Computed values

ωB97M-V//ωB97X-D3(BJ) run on gaseous Co(SiCl3)(CO)3 finished: energy of the triplet relative to the singlet = 14.6 kJ/mol
r2SCAN-D4//ωB97X-D3(BJ) run on gaseous Ni(SiHCl2)Cl finished: energy of the triplet relative to the singlet = 43.9 kJ/mol
PW6B95-D3(BJ)//ωB97X-D3(BJ) run on gaseous Mo(OSiH2OSiH2N(CH3)2)(N(CH3)2)3 finished: energy of the triplet relative to the singlet = 30.7 kJ/mol